{"formula": "orthorhombic YFe4Si2 (121)", "sg": "No. 58", "xc": "r2SCAN meta-GGA", "surface energy per unit area [J m⁻²]": 1.97}
{"formula": "orthorhombic BaCu2Te2 (201)", "sg": "No. 62", "xc": "r2SCAN meta-GGA", "surface energy per unit area [J m⁻²]": 0.42}
{"formula": "rhombohedral KZn4Sb3O12 (3-1-21)", "sg": "No. 146", "xc": "r2SCAN meta-GGA", "surface energy per unit area [J m⁻²]": 1.22}
{"formula": "orthorhombic Ca3Zr2O7 (011)", "sg": "No. 63", "xc": "r2SCAN meta-GGA", "remark": "perhaps lowered by a distortion", "surface energy per unit area [J m⁻²]": 1.14}